Calculated properties

formula	symmetry	functional	magnetization M [μB per atom]
Ta2WOs	Fm-3m	r2SCAN	0.00
tetragonal LaIr2B2C	I4/mmm, no. 139	r2SCAN	0.00
trigonal germanium difluoride (GeF2)	P-3m1, no. 164	rev-vdW-DF2	0.00
rhombohedral SrSn2As2	R-3m, no. 166	r2SCAN+rVV10	0.00
HgZrO3	C2/m	r2SCAN+D4	0.00
orthorhombic MoO2S	Amm2, no. 38	r2SCAN+D4	0.00
monoclinic ordered Na1.5Li0.5BeF4	P2_1/c, no. 14	r2SCAN	0.00
PdSnS	Pca21	r2SCAN+rVV10	0.00
AlTeBr3Cl4	R3	r2SCAN+D4	0.00
cubic Mg3GaN	Pm-3m, no. 221	PBEsol	0.00
Sr3NbON3	R3m	r2SCAN+rVV10	0.00
Ca2Au	I4/mmm	PBEsol	0.00